C$_{11}$H$_{20}$N$_{2}$O$_{3}$ [P1] by r²SCAN+rVV10 -> electrons per atom (filled shells, C 2p) 2.8, band centre from the valence band top (filled shells, C 2p) -4.64 eV, electrons per atom (filled shells, H 1s) 0.7, band centre from the valence band top (filled shells, H 1s) -4.92 eV, electrons per atom (filled shells, O 2p) 4.7, band centre from the valence band top (filled shells, O 2p) -2.63 eV
Hf$_{2}$ZrPt [P4/mmm] by DFT (r2SCAN) -> plasma frequency 4.15 eV, rms Fermi velocity 4.04 ×10⁵ m/s, resistivity times mean free path 12.4 ×10⁻¹⁶ Ω m², lowest plasma frequency 3.57 eV, highest plasma frequency 4.42 eV, resistivity times mean free path along best axis 11.0 ×10⁻¹⁶ Ω m²